DFT-LDA run on BeZnS2 [Cm] finished: hole conductivity effective mass (directional harmonic mean) = 0.457 m_0
GGA-PBEsol run on NaLi3Mn2Br4Cl4 [Pm] (remark: doubtful) finished: hole conductivity effective mass (directional harmonic mean) = 2.288 m_0
r²SCAN run on Pb5 Se4 Te1 [Immm] finished: hole conductivity effective mass (directional harmonic mean) = 0.130 m_0
r²SCAN run on Ba1 Mg1 O6 Zr2 [I4̄2m] finished: hole conductivity effective mass (directional harmonic mean) = 1.323 m_0
r²SCAN run on Al4 Ca1 O10 Sr3 [P1] (remark: doubtful) finished: hole conductivity effective mass (directional harmonic mean) = 1.360 m_0
r²SCAN run on CuAlSTe [Cc] finished: hole conductivity effective mass (directional harmonic mean) = 0.434 m_0, Hill-averaged shear modulus G_H = 32.25 GPa, polycrystalline Young's modulus (Hill) = 83.80 GPa, Poisson's ratio (Voigt–Reuss–Hill average) = 0.299, longitudinal sound speed in the polycrystalline material = 4.930 km s⁻¹, v_t (polycrystal) = 2.640 km s⁻¹
r2SCAN+SOC run on Ag2 Ra1 Se4 Sn1 [I222] finished: hole conductivity effective mass (directional harmonic mean) = 0.424 m_0
r²SCAN run on Br4 Cs2 Mg1 [I4/mmm] finished: hole conductivity effective mass (directional harmonic mean) = 1.631 m_0, Hill-averaged shear modulus G_H = 7.35 GPa, polycrystalline Young's modulus (Hill) = 19.32 GPa, second-order elastic constant C11 = 32.39 GPa, second-order elastic constant C12 = 9.45 GPa, second-order elastic constant C13 = 9.82 GPa
SOGGA run on Cs1 I2 K1 O6 [Pm] finished: hole conductivity effective mass (directional harmonic mean) = 0.624 m_0, Hill-averaged shear modulus G_H = 15.57 GPa, polycrystalline Young's modulus (Hill) = 38.86 GPa, highest Γ-point phonon frequency of the simulation cell = 767.0 cm^-1, Poisson's ratio (Voigt–Reuss–Hill average) = 0.248, longitudinal sound speed in the polycrystalline material = 3.114 km s⁻¹
GGA-PBEsol run on Cl4 Ga1 O1 Ta1 [C2], ultrathin sheet, 2 monolayers finished: hole conductivity effective mass (directional harmonic mean) = 0.632 m_0
HSE run on Zn2PBr [I-42d] (remark: doubtful) finished: hole conductivity effective mass (directional harmonic mean) = 0.755 m_0
GGA-PBEsol run on Na2 S3 Sb1 Sc1 Se1 [Pm] finished: hole conductivity effective mass (directional harmonic mean) = 0.364 m_0, Hill-averaged shear modulus G_H = 30.05 GPa, polycrystalline Young's modulus (Hill) = 74.63 GPa, highest Γ-point phonon frequency of the simulation cell = 288.1 cm^-1, excess enthalpy over a mechanical mixture of P2/m Na₂ScSbSe₄ and P2/m Na₂ScSbS₄ = 6.404 meV atom⁻¹, Poisson's ratio (Voigt–Reuss–Hill average) = 0.242
HLE16 run on Ca1 F8 Mg3 [Pm3̄m] finished: hole conductivity effective mass (directional harmonic mean) = 2.297 m_0
HSE run on Be2Zn2TeS3 [Cm] (remark: doubtful) finished: hole conductivity effective mass (directional harmonic mean) = 0.357 m_0
rVV10 run on H2 S2 Sr1 [P3̄m1] finished: hole conductivity effective mass (directional harmonic mean) = 0.787 m_0
HSE12 run on As1 Ge1 Mg1 P1 [I2₁2₁2₁] finished: hole conductivity effective mass (directional harmonic mean) = 0.270 m_0
r2SCAN+D3(BJ)-ATM run on Ba4 Cl4 Si1 [C2/m] (remark: doubtful) finished: hole conductivity effective mass (directional harmonic mean) = 0.932 m_0
GGA-PBEsol run on Ag1 Rb1 S3 [C2/c] finished: hole conductivity effective mass (directional harmonic mean) = 1.297 m_0, Hill-averaged shear modulus G_H = 6.51 GPa, polycrystalline Young's modulus (Hill) = 17.28 GPa, Poisson's ratio (Voigt–Reuss–Hill average) = 0.328, longitudinal sound speed in the polycrystalline material = 2.605 km s⁻¹
r2SCAN+SOC run on Cu2 Mg1 Se3 Si1 Te1 [Cm] finished: hole conductivity effective mass (directional harmonic mean) = 0.369 m_0
DFT-LDA run on GeO [Pca21], sheet, 1 layer finished: hole conductivity effective mass (directional harmonic mean) = 6.252 m_0
r²SCAN run on Ag4 Ge1 Hg2 Se4 Si1 Te4 [C2] finished: hole conductivity effective mass (directional harmonic mean) = 0.151 m_0, excess enthalpy over a mechanical mixture of C2 Ag₂HgGeSe₂Te₂ and C2 Ag₂HgSiSe₂Te₂ = 0.545 meV atom⁻¹
PBEsol+D3(BJ) run on Ga2 S1 Se1 [Pm] finished: hole conductivity effective mass (directional harmonic mean) = 0.346 m_0
r²SCAN run on Cs1 Ga1 O2 [C2/m] finished: hole conductivity effective mass (directional harmonic mean) = 0.896 m_0, Hill-averaged shear modulus G_H = 46.50 GPa, polycrystalline Young's modulus (Hill) = 122.5 GPa, Poisson's ratio (Voigt–Reuss–Hill average) = 0.317, longitudinal sound speed in the polycrystalline material = 5.136 km s⁻¹, v_t (polycrystal) = 2.658 km s⁻¹
TASK run on N1 Sb1 Se1 [P2₁/c] (remark: doubtful) finished: hole conductivity effective mass (directional harmonic mean) = 0.308 m_0